* Y4Ga2C [I4/mmm]: r²SCAN interband ε2 (0.5 eV) 16, interband ε2 (0.75 eV) 19, interband ε2 (1 eV) 24, interband ε2 (1.25 eV) 21, interband ε2 (1.5 eV) 27, interband ε2 (2 eV) 21
* SrPd4Cu2Ga [R-3m]: r²SCAN interband ε2 (3 eV) 8.6, interband ε2 (5 eV) 4.8
* Y4Co7Si6 [Im-3m]: r²SCAN interband ε2 (3 eV) 11, interband ε2 (5 eV) 8.0
* NbV2B [Cmcm]: r²SCAN interband ε2 (0.5 eV) 84, interband ε2 (0.75 eV) 55, interband ε2 (1 eV) 40, interband ε2 (1.25 eV) 32, interband ε2 (1.5 eV) 30, interband ε2 (2 eV) 25
* Sr2ZnAl [R3m]: r2SCAN+rVV10 interband ε2 (3 eV) 2.6, interband ε2 (5 eV) 3.4
* SrCaZn [P4/mmm]: r²SCAN interband ε2 (0.5 eV) 55, interband ε2 (0.75 eV) 31, interband ε2 (1 eV) 18, interband ε2 (1.25 eV) 14, interband ε2 (1.5 eV) 16, interband ε2 (2 eV) 6.8
* Ca5Pd2Au2 [Cmce]: r²SCAN interband ε2 (0.5 eV) 51, interband ε2 (0.75 eV) 40, interband ε2 (1 eV) 37, interband ε2 (1.25 eV) 24, interband ε2 (1.5 eV) 17, interband ε2 (2 eV) 11
* Sc2WRuC3 [Cm]: r²SCAN interband ε2 (0.5 eV) 41, interband ε2 (0.75 eV) 37, interband ε2 (1 eV) 33, interband ε2 (1.25 eV) 30, interband ε2 (1.5 eV) 25, interband ε2 (2 eV) 19